Calculated properties

We ran DFT (PBEsol) on a Fe-on-Ga substitution in alpha-gallium(III) oxide (charge +2, 3 unpaired electrons) and found that its on-site force constant of Fe (softest direction) is 27.8 eV/Å², its on-site force constant of Fe (intermediate direction) is 31.5 eV/Å² and its on-site force constant of Fe (stiffest direction) is 31.5 eV/Å².
When a Fe interstitial defect in baddeleyite-type hafnia (charge +2, 2 unpaired electrons) is calculated with r2SCAN meta-GGA, the on-site force constant of Fe (softest direction) is 7.6 eV/Å², the on-site force constant of Fe (intermediate direction) is 32.5 eV/Å² and the on-site force constant of Fe (stiffest direction) is 34.5 eV/Å².
We ran HSE06 hybrid DFT on Fe on In's site in bixbyite In2O3 [Ia-3] (S6-symmetric In site, charge +1, 4 unpaired electrons) and found that its on-site force constant of Fe (softest direction) is 10.2 eV/Å², its on-site force constant of Fe (intermediate direction) is 19.1 eV/Å² and its on-site force constant of Fe (stiffest direction) is 21.4 eV/Å².